Within LDA (VWN), BN (Fmm2, No. 42) (remark: doubtful: it includes the strain energy of another functional's geometry) is found to have an energy per atom referenced to the P63/mmc structure of 0.13 meV per atom. InS (F-43m, No. 216) was studied in GGA-PBEsol (remark: doubtful: it includes the strain energy of another functional's geometry), where its energy per atom referenced to the P63/mmc structure equals 290.2 meV per atom. Within GGA-PBE, Sn (R-3, No. 148) (remark: doubtful: it includes the strain energy of another functional's geometry) is found to have an energy per atom referenced to the P63/mmc structure of 65.61 meV per atom. C (R-3, No. 148) was studied in SCC-DFTB (tight binding), where its energy per atom referenced to the P63/mmc structure equals 908.6 meV per atom. Within PET-OMat-S (machine-learned potential), NaS (Pm-3m) is found to have an energy per atom referenced to the P63/mmc structure of 388.1 meV per atom. Within GGA-PBE, fcc Ag (remark: doubtful: it includes the strain energy of another functional's geometry) is found to have an energy per atom referenced to the P63/mmc structure of -0.56 meV per atom. HfN (P63/mmc) (started as NiAs type) was studied in GGA-PBE (remark: doubtful: it includes the strain energy of another functional's geometry), where its energy per atom referenced to the P63/mmc structure equals 326.4 meV per atom. Within non-SCC DFTB (tight binding), alpha-quartz SiO2 (P3221) is found to have an energy per atom referenced to the P63/mmc structure of -28.69 meV per atom. rutile SnO2 (P42/mnm, No. 136) was studied in rigid-ion Morse (force field), where its energy per atom referenced to the P63/mmc structure equals -525.9 meV per atom. rock-salt MgO was studied in SevenNet-l3i5 (machine-learned potential), where its energy per atom referenced to the P63/mmc structure equals -39.95 meV per atom. Cs2Te (Fdd2, No. 43) was studied in GGA-PBEsol, where its energy per atom referenced to the P63/mmc structure equals 33.72 meV per atom. Within rev-vdW-DF2, CuSe (P4/nmm, No. 129) (remark: doubtful: it includes the strain energy of another functional's geometry) is found to have an energy per atom referenced to the P63/mmc structure of 32.08 meV per atom.